First-principles data

* triclinic Sn4SiCGe4 [P1, triclinic], under biaxial strain of +0.5% in the (001) plane: optPBE-vdW energy relative to the unstrained structure 0.390 meV/atom, average in-plane normal stress (+ tensile, − compressive) 0.563 GPa
* orthorhombic Ag3Zn6Ga2BO12 [I222, orthorhombic], under biaxial strain of +1.5% in the (010) plane: PBEsol energy relative to the unstrained structure 1.728 meV/atom, average in-plane normal stress (+ tensile, − compressive) 1.551 GPa
* 413 MAX phase Ti4AlN3, under biaxial strain of +2% in the (10-10) plane: HSE12s energy relative to the unstrained structure 12.32 meV/atom, average in-plane normal stress (+ tensile, − compressive) 9.125 GPa
* cubic Mg2Pd6B [Fm-3m, cubic], under uniaxial strain of -1.5% in the [110] direction: SevenNet-l3i5 (machine-learned potential) energy relative to the unstrained structure 1.016 meV/atom, applied uniaxial stress (σ > 0 for tension) -1.482 GPa
* Nb2RuCo3 [R-3m], +3% biaxial strain in the (0001) plane: MACE-MPA-0 (machine-learned potential) energy relative to the unstrained structure 23.50 meV/atom, average in-plane normal stress (+ tensile, − compressive) 8.870 GPa
* rhombohedral Ba2LaTaO6 [R-3, rhombohedral], under uniaxial strain of +1.5% in the [1-100] direction: r²SCAN energy relative to the unstrained structure 0.335 meV/atom, applied uniaxial stress (σ > 0 for tension) 1.672 GPa
* orthorhombic Ti2Ga [Cmcm, orthorhombic], shear strain of +1.5% between the [001] and [100] directions: PBEsol energy relative to the unstrained structure 0.918 meV/atom, shear stress σs 1.256 GPa
* cubic Ni8N [Fm-3m, cubic], under uniaxial strain of +0.5% in the [001] direction: MACE-MPA-0 (machine-learned potential) energy relative to the unstrained structure 0.135 meV/atom, applied uniaxial stress (σ > 0 for tension) 0.842 GPa